DFT results

compound; symmetry; method; remark; result
Ni3Pt6V; P21/m; r²SCAN; -; "distance between the nearest nickel and platinum atoms 2.59 Å; distance between the nearest vanadium and platinum atoms 2.65 Å"
Fe14IrMn; Cmmm; r²SCAN; -; ΔEf -0.02 eV/atom
Na2NiV2O4F6·2H2O; P21/c; r2SCAN+U shifted to the HSE06 gap; -; "refractive index at 589 nm normal to the ab plane 1.63; refractive index for 589 nm light polarised parallel to the a-axis 1.79; refractive index along the b axis at 589 nm 1.97"
GaPtRh6; C2/m; r²SCAN; -; "G-modulus 112 GPa; modulus of elasticity in tension 294 GPa; Poisson coefficient 0.31; theoretical density 13.1 g/cm3; hydrostatic bulk modulus 261 GPa; A^U 0.38"
CsRb4P4; C2/m; r2SCAN+rVV10; -; calculated smallest direct band-gap energy Eg,dir 0.49 eV
Cl6CrK2Tl; P21/c; r2SCAN+U+rVV10; -; "density of states effective mass for electrons 12 m_e; effective conduction band density of states (300 K) 1e+21 per cm³; separation between the lowest conduction band and the next one of the same spin 0.00 eV; valence-band hole effective mass 6.3 m_e; density of states effective mass of holes 9.4 m_e; valence band effective density of states Nv at 300 K 7.2e+20 per cm³"
Mo2S4Se2W; P3m1; r2SCAN+rVV10 shifted to the HSE06 gap; -; "static index of refraction (electronic only) 3.44; ion-clamped dielectric constant 11.8; n at 589 nm 4.12; optical anisotropy Δn in the long-wavelength limit 0.789; refractive-index anisotropy at 589 nm 1.354; direct absorption edge (α = 1 μm⁻¹) 1.87 eV"
Sr2RhPdAl6; R-3m; r²SCAN; -; "main component Vzz of the EFG tensor at Sr -5.61 ×10²¹ V/m²; (Vxx − Vyy)/Vzz at the Sr site 0.00; magnitude of CQ(Sr) 41.4 MHz; highest ν_NQR(Sr) 6.90 MHz; main component Vzz of the EFG tensor at Rh 2.15 ×10²¹ V/m²; (Vxx − Vyy)/Vzz at the Rh site 0.00"
ordered ZrPtCuIn0.5Al0.5; P-4m2; r²SCAN; -; "distance between the nearest copper and aluminum atoms 2.72 Å; distance between the nearest zirconium and copper atoms 2.72 Å; distance between the nearest zirconium and platinum atoms 2.72 Å; distance between the nearest platinum and indium atoms 2.85 Å"
InPd2Tb2; P4/mbm; r²SCAN; -; "free-carrier plasma frequency 3.77 eV; rms Fermi velocity ⟨v_F²⟩^(1/2) 4.85 ×10⁵ m/s; product of electrical resistivity ρ and carrier mean free path λ 18.7 ×10⁻¹⁶ Ω m²; plasma frequency along the direction where it is lowest 3.44 eV; max. plasma freq. 4.35 eV; ρ × λ (best axis) 14.9 ×10⁻¹⁶ Ω m²"
FeIr8; I4/mmm; r²SCAN; -; "ε″ (interband, 0.5 eV) 251; ε″ (interband, 0.75 eV) 142; ε″ (interband, 1 eV) 88; ε″ (interband, 1.25 eV) 63; ε″ (interband, 1.5 eV) 52; ε″ (interband, 2 eV) 39"
Fe5Pt6W; Cmmm; r²SCAN; -; "saturation magnetisation μ_0M_s 1.11 T; electron spin polarisation at εF -19 %"
Pd9Sn2Te; P4/mmm; r²SCAN; metallic, and in good metals electrons carry most of the heat; "B/G 3.51; longitudinal sound velocity 4.38 km/s; sound velocity vT (shear mode) 1.99 km/s; vm 2.24 km/s; ΘD 264 K; amorphous limit of the lattice thermal conductivity 0.72 W/m-K"
CrIn2MgRh4; P4/mmm; r²SCAN; -; "Cr 3d partial density of states at the Fermi level per eV per Cr atom 1.49; Rh 4d partial density of states at the Fermi level per eV per Rh atom 0.80; In 5s partial density of states at the Fermi level per eV per In atom 0.019; In 5p partial density of states at the Fermi level per eV per In atom 0.10"
Cl6CsRb2Tl; R-3; r2SCAN+rVV10; -; splitting of the top two valence bands 0.00 eV
Ag2Mg5; Ibam; r²SCAN; -; Ag 4d partial density of states at the Fermi level per eV per Ag atom 0.023
Ba2(C2HO4)2(C2O4)·2H2O; P21/c; r2SCAN+rVV10; -; "elastic stiffness C44 1.3 GPa; elastic stiffness C55 8.7 GPa; elastic stiffness C66 18.5 GPa; elastic stiffness C15 -0.3 GPa; elastic stiffness C25 0.9 GPa; elastic stiffness C35 -4.7 GPa"
Y4In5; P63/mcm; r²SCAN; -; "free-carrier plasma frequency 2.66 eV; rms Fermi velocity ⟨v_F²⟩^(1/2) 3.21 ×10⁵ m/s; product of electrical resistivity ρ and carrier mean free path λ 25.9 ×10⁻¹⁶ Ω m²; plasma frequency along the direction where it is lowest 2.24 eV; max. plasma freq. 3.35 eV; ρ × λ (best axis) 18.1 ×10⁻¹⁶ Ω m²"
Ba2O6ReTb; Fm-3m; r²SCAN; -; "optical reflectivity R at 450 nm 14 %; optical reflectivity R at 550 nm 10 %; optical reflectivity R at 633 nm 6 %; optical reflectivity R at 650 nm 5 %"
GaIr3Zr2; P63/mmc; r²SCAN; -; "occupation n_4p per Ga atom 2.4; mean energy of the filled gallium 4p states measured from the Fermi level -4.21 eV"
Fe2NNiPd; P4/mmm; r²SCAN; -; "occupation n_3d per Fe atom 6.5; mean energy of the filled iron 3d states measured from the Fermi level -3.46 eV; occupation n_3d per Ni atom 8.7; mean energy of the filled nickel 3d states measured from the Fermi level -1.97 eV; occupation n_4d per Pd atom 9.4; mean energy of the filled palladium 4d states measured from the Fermi level -3.37 eV"
SmCoAsO; P4/nmm; r²SCAN; -; "average Bader volume per Sm atom 16.2 Å³; average Bader volume per Co atom 13.0 Å³; average Bader volume per As atom 22.2 Å³; average Bader volume per O atom 12.7 Å³"
Bi4HgS6Se; C2/m; r2SCAN+rVV10 shifted to the HSE06 gap; -; "calculated absorption onset relative to the band gap 0.29 eV; direct absorption edge (α = 10 μm⁻¹) 2.26 eV; α_dir(589 nm) 4.2 per μm; theoretical maximum power conversion efficiency of a 0.5 μm thick solar cell from direct absorption 24.2 %"
KOTl; C2/m; r²SCAN; -; "G-modulus 13.7 GPa; modulus of elasticity in tension 34.8 GPa; Poisson coefficient 0.27; theoretical density 6.12 g/cm3; hydrostatic bulk modulus 24.0 GPa; A^U 0.86"